Simulation summary

At the rev-vdW-DF2 level, the reaction Ru(hfac)2(CO)2* → Ru(hfac)2(CO)* + CO* on Ru(0001) precovered with 23.9 B per nm² (1.59 nm² cell, hfac: hexafluoroacetylacetonate) (remark: the barrier may be too high, as the path starts above the reactants' lowest state; the search may have missed a lower arrangement of the layer) shows a transition-state Ru–C bond length for the bond being broken of 2.49 Å, an absolute value of the transition-state imaginary frequency, frozen slab of 43 cm⁻¹, a Q_ads^TS (Bader, net) of -0.66 e and a ΔZPE‡ (forward) of -0.02 eV.